Calculations on VAsO4 in Pnna, #52 with r2SCAN meta-GGA yield an electron mass (along b) of 2.2 m_e, an electron mass (along c) of 2.7 m_e and an electron mass (along a) of 2.9 m_e.
With r2SCAN meta-GGA, we obtain for Pt5Co4 in I4/mmm, #139 a plasma frequency of 5.32 eV, a rms Fermi velocity of 4.48 ×10⁵ m/s, a resistivity times mean free path of 9.82 ×10⁻¹⁶ Ω m², a lowest plasma frequency of 5.02 eV, a highest plasma frequency of 5.88 eV and a resistivity times mean free path along best axis of 7.74 ×10⁻¹⁶ Ω m².
Calculations on MoZnRa2O6 in Fm-3m, #225 with r2SCAN meta-GGA yield a volume of 14 Å³/atom.
Calculations on Ru5Zr2ScB2 in P4/mbm, #127 with r2SCAN meta-GGA yield a mean Bader basin volume (Sc) of 9.5 Å³, a mean Bader basin volume (Zr) of 12.7 Å³, a mean Bader basin volume (Ru) of 17.7 Å³ and a mean Bader basin volume (B) of 7.9 Å³.